monoclinic hafnia, S substitutional on O complexed with a N substitutional on O (S_O–N_O), ground-state structure at each charge state q
functional: HSE
remark: its two charges lie on unlike sites or axes; not checked against measurements
transition level above the valence band top at a hydrostatic volume change of -1.5% (+1/-1): 2.931 eV
transition level above the valence band top at a hydrostatic volume change of +1.5% (+1/-1): 2.941 eV
transition level above the valence band top at -2% biaxial strain in the (001) plane (+1/-1): 3.068 eV
transition level above the valence band top at +2% biaxial strain in the (001) plane (+1/-1): 2.861 eV
transition level above the valence band top at -1% strain under uniaxial stress along [100] (+1/-1): 2.950 eV
transition level above the valence band top at +1% strain under uniaxial stress along [100] (+1/-1): 2.915 eV

alpha-gallium nitride, N-site vacancy complexed with a Ca substitutional on Ga (V_N–Ca_Ga), ground-state structure at each charge state q
functional: HSE
remark: not checked against measurements
transition level above the valence band top at a hydrostatic volume change of -1.5% (+2/+1): 0.764 eV
transition level above the valence band top at a hydrostatic volume change of +1.5% (+2/+1): 0.893 eV
transition level above the valence band top at -2% biaxial strain in the (001) plane (+2/+1): 0.622 eV
transition level above the valence band top at +2% biaxial strain in the (001) plane (+2/+1): 0.923 eV
transition level above the valence band top at -1% strain under uniaxial stress along [100] in the most favourable orientation (+2/+1): 0.745 eV
transition level above the valence band top at +1% strain under uniaxial stress along [100] in the most favourable orientation (+2/+1): 0.838 eV

beta-Ga2O3 [C2/m], Fe on Ga's site next to Si on Ga's site, in its lowest form at each charge
functional: HSE
remark: the supercell may bias an open shell's anisotropy; its two charges lie on unlike sites or axes; not checked against measurements
transition level above the valence band top at a hydrostatic volume change of -1.5% (+1/0): 3.367 eV
transition level above the valence band top at a hydrostatic volume change of +1.5% (+1/0): 3.269 eV
transition level above the valence band top at -2% biaxial strain in the (001) plane (+1/0): 3.429 eV
transition level above the valence band top at +2% biaxial strain in the (001) plane (+1/0): 3.087 eV
transition level above the valence band top at -1% strain under uniaxial stress along [100] (+1/0): 3.326 eV
transition level above the valence band top at +1% strain under uniaxial stress along [100] (+1/0): 3.307 eV

theta-aluminum oxide, N substitutional on O complexed with a Hf substitutional on Al (N_O–Hf_Al), ground-state structure at each charge state q
functional: HSE
remark: the supercell may bias an open shell's anisotropy; not checked against measurements
transition level above the valence band top at a hydrostatic volume change of -1.5% (0/-1): 6.194 eV
transition level above the valence band top at a hydrostatic volume change of +1.5% (0/-1): 6.139 eV
transition level above the valence band top at -2% biaxial strain in the (001) plane (0/-1): 6.288 eV
transition level above the valence band top at +2% biaxial strain in the (001) plane (0/-1): 6.042 eV
transition level above the valence band top at -1% strain under uniaxial stress along [100] (0/-1): 6.190 eV
transition level above the valence band top at +1% strain under uniaxial stress along [100] (0/-1): 6.145 eV